Simulation summary

Task: estimate the TASK result for an O vacancy with 2 N in place of 2 O beside it near the interface of amorphous HfO2 on monolayer MoS2 (z = 1.1 Å into amorphous HfO2, with z = 0 at interface 1) (remark: one site in one model; involves a charge at which two N have bonded as N2 or its anion; the defect moves or rebonds away from this site; includes a wider rearrangement of the stack; the same calculation in HSE06 missed its lab check).
Answer: transition level above valence band of monolayer MoS2 (+6/+4) 1.62 eV, transition level above valence band of monolayer MoS2 (+4/+3) 1.59 eV and transition level above valence band of monolayer MoS2 (+3/0) 1.53 eV

Task: estimate the r²SCAN+rVV10 result for interstitial hydrogen near the interface between amorphous Al2O3 and monolayer MoS2 (site in a-Al2O3 at 5.7 Å from interface no. 2, bound to 1 O in the +1 state and to 2 Al in the -1 state) (remark: one site in one model; a metastable level in HSE06; the same calculation in HSE06 missed its lab check).
Answer: transition level above valence band of monolayer MoS2 (0/-1) 0.14 eV

Task: estimate the HSE06+D3(BJ) result for an O vacancy near the interface between amorphous SiO2 and monolayer MoS2, SiO2 on top (within a-SiO2, 4.1 Å beyond interface 1, first shell of 2 Si) (remark: one site in one model; one charge is only metastable; includes a wider rearrangement of the stack; this method missed its lab check).
Answer: transition level above valence band of monolayer MoS2 (+2/0) -0.43 eV, transition level below conduction band of monolayer MoS2 (+2/0) 2.55 eV, transition level above valence band of amorphous SiO2 (+2/0) 2.29 eV and transition level below conduction band of amorphous SiO2 (+2/0) 5.18 eV